[r2SCAN+rVV10] La2YSe3 in P-3m1: real part of the relative permittivity at 633 nm = -2.5, ε″(633 nm) = 2.7
[r2SCAN+rVV10] NaTl2YBr6 in P21/c: theoretical energy band gap = 4.03 eV
[r2SCAN+rVV10] K4MgBr6 in R-3c: mean K Bader volume = 21.6 Å³, mean Mg Bader volume = 6.0 Å³, mean Br Bader volume = 41.3 Å³
[r2SCAN] Hf3Ni2Au3 in P-62m: C11 = 266 GPa, C12 = 112 GPa, C13 = 131 GPa, C33 = 213 GPa, C44 = 59.1 GPa